Calculated properties

r2SCAN+rVV10 gives monoclinic C$_{28}$H$_{22}$CuF$_{12}$N$_{8}$OP$_{2}$ in C2 an electrons per atom (filled shells, Cu 3d) of 9.3, a band centre from the valence band top (filled shells, Cu 3d) of -2.26 eV, an electrons per atom (filled shells, C 2p) of 2.7, a band centre from the valence band top (filled shells, C 2p) of -5.23 eV, an electrons per atom (filled shells, P 3p) of 0.8 and a band centre from the valence band top (filled shells, P 3p) of -8.38 eV.
r2SCAN+rVV10 predicts that triclinic C$_{12}$H$_{19}$Cl$_{3}$N$_{2}$O in P1 has an electrons per atom (filled shells, N 2p) of 3.8, a band centre from the valence band top (filled shells, N 2p) of -6.60 eV, an electrons per atom (filled shells, Cl 3p) of 5.3 and a band centre from the valence band top (filled shells, Cl 3p) of -2.52 eV.
DFT-r2SCAN predicts that monoclinic V$_{6}$Ga$_{7}$ intermetallic in Cm has an electrons per atom (filled shells, V 3d) of 4.0, a band centre from the Fermi level (filled shells, V 3d) of -1.71 eV, an electrons per atom (filled shells, Ga 4s) of 1.1, a band centre from the Fermi level (filled shells, Ga 4s) of -6.69 eV, an electrons per atom (filled shells, Ga 4p) of 2.2 and a band centre from the Fermi level (filled shells, Ga 4p) of -3.84 eV.
r2SCAN+rVV10 gives orthorhombic Cs$_{2}$LiTiSb$_{2}$ (cesium lithium titanium antimonide) in Ibam an electrons per atom (filled shells, Sb 5p) of 4.4 and a band centre from the valence band top (filled shells, Sb 5p) of -1.61 eV.
DFT-r2SCAN predicts that trigonal CdF$_{6}$LiSb in P312 has an electrons per atom (filled shells, Cd 4d) of 9.9, a band centre from the valence band top (filled shells, Cd 4d) of -6.79 eV, an electrons per atom (filled shells, Sb 5s) of 1.8, a band centre from the valence band top (filled shells, Sb 5s) of -5.66 eV, an electrons per atom (filled shells, Sb 5p) of 1.0 and a band centre from the valence band top (filled shells, Sb 5p) of -5.28 eV.
DFT-r2SCAN predicts that CaPtCuSi2 in I-4m2 has an electrons per atom (filled shells, Pt 5d) of 9.1, a band centre from the Fermi level (filled shells, Pt 5d) of -4.25 eV, an electrons per atom (filled shells, Cu 3d) of 9.7, a band centre from the Fermi level (filled shells, Cu 3d) of -3.56 eV, an electrons per atom (filled shells, Si 3p) of 3.3 and a band centre from the Fermi level (filled shells, Si 3p) of -3.66 eV.
r2SCAN+rVV10 gives monoclinic SrPb$_{2}$Sn$_{3}$Te$_{6}$ (strontium lead tin telluride) in C2/m an electrons per atom (filled shells, Te 5s) of 1.8, a band centre from the valence band top (filled shells, Te 5s) of -11.02 eV, an electrons per atom (filled shells, Te 5p) of 4.5 and a band centre from the valence band top (filled shells, Te 5p) of -2.35 eV.
r2SCAN+rVV10 predicts that tetragonal TlCl$_{2}$ (thallium chloride) in I4$_{1}$/a has an electrons per atom (filled shells, Tl 6s) of 1.5, a band centre from the valence band top (filled shells, Tl 6s) of -3.61 eV, an electrons per atom (filled shells, Tl 6p) of 1.0, an electrons per atom (filled shells, Cl 3p) of 5.4 and a band centre from the valence band top (filled shells, Cl 3p) of -1.65 eV.
DFT-r2SCAN gives hexagonal La$_{5}$CoPb$_{3}$ intermetallic in P6$_{3}$/mcm an electrons per atom (filled shells, La 5d) of 2.0, a band centre from the Fermi level (filled shells, La 5d) of -1.58 eV, an electrons per atom (filled shells, La 4f) of 0.2, a band centre from the Fermi level (filled shells, La 4f) of -1.10 eV, an electrons per atom (filled shells, Co 3d) of 7.9 and a band centre from the Fermi level (filled shells, Co 3d) of -1.77 eV.
r2SCAN+U predicts that Mg14MnFeO16 in P4/mmm has an electrons per atom (filled shells, Mn 3d) of 5.2, a band centre from the valence band top (filled shells, Mn 3d) of -2.62 eV, an electrons per atom (filled shells, Fe 3d) of 6.2, a band centre from the valence band top (filled shells, Fe 3d) of -3.57 eV, an electrons per atom (filled shells, O 2p) of 5.5 and a band centre from the valence band top (filled shells, O 2p) of -4.06 eV.
DFT-r2SCAN predicts that tetragonal ZrTiPdCu intermetallic in P4mm has an electrons per atom (filled shells, Zr 4d) of 3.2, a band centre from the Fermi level (filled shells, Zr 4d) of -1.64 eV, an electrons per atom (filled shells, Ti 3d) of 2.8, a band centre from the Fermi level (filled shells, Ti 3d) of -1.49 eV, an electrons per atom (filled shells, Pd 4d) of 9.3 and a band centre from the Fermi level (filled shells, Pd 4d) of -3.55 eV.
DFT-r2SCAN predicts that orthorhombic Ca$_{3}$Ni$_{2}$Si$_{7}$ (calcium nickel silicide) in Cmmm has an electrons per atom (filled shells, Ni 3d) of 8.9, a band centre from the Fermi level (filled shells, Ni 3d) of -2.81 eV, an electrons per atom (filled shells, Si 3p) of 3.1 and a band centre from the Fermi level (filled shells, Si 3p) of -3.43 eV.
DFT-r2SCAN gives cubic Sc$_{6}$Os$_{7}$Al$_{16}$ intermetallic in Fm$\bar{3}$m an electrons per atom (filled shells, Sc 3d) of 1.9, a band centre from the Fermi level (filled shells, Sc 3d) of -1.85 eV, an electrons per atom (filled shells, Os 5d) of 7.4, a band centre from the Fermi level (filled shells, Os 5d) of -2.51 eV, an electrons per atom (filled shells, Al 3p) of 2.2 and a band centre from the Fermi level (filled shells, Al 3p) of -3.64 eV.
DFT-r2SCAN gives monoclinic NOSn$_{2}$Ti$_{6}$ in C2/m an electrons per atom (filled shells, Ti 3d) of 2.9, a band centre from the Fermi level (filled shells, Ti 3d) of -1.89 eV, an electrons per atom (filled shells, Sn 5s) of 1.3, a band centre from the Fermi level (filled shells, Sn 5s) of -8.57 eV, an electrons per atom (filled shells, Sn 5p) of 3.2 and a band centre from the Fermi level (filled shells, Sn 5p) of -3.21 eV.
r2SCAN+rVV10 predicts that monoclinic MnSTe in P2/m has an electrons per atom (filled shells, S 3p) of 4.7 and a band centre from the Fermi level (filled shells, S 3p) of -3.63 eV.
DFT-r2SCAN gives monoclinic Pd$_{5}$Si (palladium silicide) in C2/m an electrons per atom (filled shells, Pd 4d) of 9.3, a band centre from the Fermi level (filled shells, Pd 4d) of -2.82 eV, an electrons per atom (filled shells, Si 3p) of 2.5 and a band centre from the Fermi level (filled shells, Si 3p) of -4.57 eV.